Simulation summary

- Pm-3m NiAl(110) on I-42d AgGaS2(101): r2SCAN+rVV10 (remark: this method failed a lab check: work of separation) work of separation per unit area 1.42 J m-2
- YPd3(100)/Mg2SiO4(101) stack: r2SCAN+rVV10 (remark: this method failed a lab check: work of separation) work of separation per unit area 1.83 J m-2
- P-6m2 MoC(10-10) on P6/mmm AlB2(10-11): r2SCAN+rVV10 work of separation per unit area 3.73 J m-2, shortest distance across the interface 1.58 Å, ΔΦ (MoC relative to AlB2) 0.83 eV
- MgSiAs2(100)/cubic HfO2(111) stack: r2SCAN+rVV10 work of separation per unit area 1.05 J m-2, shortest distance across the interface 1.63 Å, interface dipole barrier 1.12 eV
- Tc(0001)/YFeO3(110) stack: r2SCAN+rVV10 (remark: this method failed a lab check: work of separation) work of separation per unit area 1.64 J m-2
- ScPtSb(100)/orthorhombic BaTiO3(100) stack: r2SCAN+rVV10 work of separation per unit area 1.08 J m-2, shortest distance across the interface 1.99 Å, interface dipole barrier 0.23 eV
- film of Ag(111) on TiO2-terminated SrTiO3(001): r2SCAN+rVV10 (remark: this method failed a lab check: a work of adhesion's change between two substrates) interface separation energy 0.86 J m-2, metal–substrate work of adhesion Wa (not exceeding 2σ_metal) 0.86 J m-2, contact angle θ 108 deg
- IrO2(110)/Ag3Sn(001) stack: r2SCAN+rVV10 work of separation per unit area 1.87 J m-2, shortest distance across the interface 2.22 Å, ΔΦ (IrO2 relative to Ag3Sn) 1.59 eV
- NbFeSb(110)/ZnGa2O4(110) stack: r2SCAN+rVV10 work of separation per unit area 2.27 J m-2, shortest distance across the interface 1.92 Å, interface dipole barrier -0.75 eV
- TmTl(111)/Li2S(111) stack: r2SCAN+rVV10 (remark: this method failed a lab check: work of separation) work of separation per unit area 0.83 J m-2
- TbHg(110)/GdGaO3(100) stack: r2SCAN+rVV10 (remark: this method failed a lab check: work of separation) work of separation per unit area 2.04 J m-2
- hexagonal NbN(10-10)/Pt6Si5(001) stack: r2SCAN+rVV10 work of separation per unit area 2.24 J m-2, shortest distance across the interface 1.79 Å, ΔΦ (NbN relative to Pt6Si5) 0.23 eV
- F-43m LiAlSi(110) on C2/c Ba2ZnO3(010): r2SCAN+rVV10 work of separation per unit area 0.53 J m-2, shortest distance across the interface 1.78 Å, interface dipole barrier 1.39 eV
- I4/mmm TiAl3(101) on I-42d ZnSnSb2(110): r2SCAN+rVV10 (remark: this method failed a lab check: work of separation) work of separation per unit area 2.08 J m-2
- film of Cu(111) on Li3PO4(110): r2SCAN+rVV10 (remark: this method failed a lab check: a work of adhesion's change between two substrates) interface separation energy 0.48 J m-2, metal–substrate work of adhesion Wa (not exceeding 2σ_metal) 0.48 J m-2, contact angle θ 138 deg
- MgB7(010)/AlGaAs2(100) [zincblende (110)] stack: r2SCAN+rVV10 work of separation per unit area 2.67 J m-2, shortest distance across the interface 2.11 Å, interface dipole barrier -0.50 eV
- CuC2NH2Br (2L): r2SCAN+rVV10 separation energy per unit area 0.275 J m-2, interlayer shear force constant per unit area 13.5 GPa/nm, interlayer gap between outermost atomic planes 1.976 Å
- film of Ni(111) on Al2SiO5(101): r2SCAN+rVV10 (remark: this method failed a lab check: a work of adhesion's change between two substrates) interface separation energy 0.92 J m-2, metal–substrate work of adhesion Wa (not exceeding 2σ_metal) 0.92 J m-2, contact angle θ 129 deg
- V3Sb(100)/CdO(100) stack: r2SCAN+rVV10 (remark: this method failed a lab check: work of separation) work of separation per unit area 2.70 J m-2
- ScTe(10-10)/Ag2BaSnSe4(010) stack: r2SCAN+rVV10 (remark: this method failed a lab check: work of separation) work of separation per unit area 0.41 J m-2
- rhombohedral LaAlO3(10-14)/La2Hf2O7(110) stack: r2SCAN+rVV10 work of separation per unit area 1.05 J m-2, shortest distance across the interface 2.04 Å, interface dipole barrier 0.61 eV
- Pnma LaAsTe(001) on I-42d MgSiAs2(110): r2SCAN+rVV10 work of separation per unit area 0.78 J m-2, shortest distance across the interface 2.64 Å, interface dipole barrier -0.75 eV
- P4/nmm TaMoN(001) on I4/mcm Fe2B(001): r2SCAN+rVV10 work of separation per unit area 2.50 J m-2, shortest distance across the interface 1.51 Å, ΔΦ (TaMoN relative to Fe2B) -2.26 eV
- CuBr(110)/CuAlSe2(110) stack: r2SCAN+rVV10 work of separation per unit interface area 0.72 J m-2, minimum film–substrate interatomic distance 2.30 Å, interface dipole potential step -0.14 eV